C6H22N2O6P2 [No. 14] / optB86b-vdW / computed band gap 6.50 eV
In2PdIr2MnTi2 [No. 115] / PBEsol / computed band gap 0.00 eV
BiCu2YO2Se2 [No. 35], Cmm2 order / M11 / computed band gap 6.98 eV
Ru8W [No. 139], +4.5% shear strain between [001] and [110] / r2SCAN+D3(BJ)+SOC / computed band gap 0.00 eV
Nb3C2 [No. 63] / HISS / computed band gap 0.00 eV
Hg2Zn2SeTe3 [P3m1] / PBE0 / computed band gap 0.96 eV
NiFe2 [No. 164] / PBEsol+SOC / computed band gap 0.00 eV
NbBiO4 [No. 88] / HSE06 / computed band gap 4.14 eV; vs lab value: NbBiO4 (phase not stated): band gap 3.5 eV
AlPd2Sr2 [No. 43] / r2SCAN / computed band gap 0.00 eV
TcRb2CsO4 [No. 82] / HSEsol / computed band gap 2.31 eV
Ir7Hf [No. 225] / M11-L / computed band gap 0.00 eV
Sc2O3 [No. 60], on the lattice of In2O3 / r2SCAN / computed band gap 3.97 eV; vs lab value: unstrained Sc2O3 (bixbyite, Ia-3): band gap 6.3 eV
Pd6OsZn [No. 123] / HSE03 / computed band gap 0.00 eV
TlFe3Ge2 [No. 191] / rMS-RPBEl (remark: not the ground state) / computed band gap 0.00 eV
Rb2AsSnH [No. 11] / HSE06 / computed band gap 1.06 eV
B3 BeS, -1.5% biaxial strain in the (111) plane / DD-RSH-CAM / computed band gap 4.45 eV; vs lab value: unstrained BeS (F-43m): band gap 5.5 eV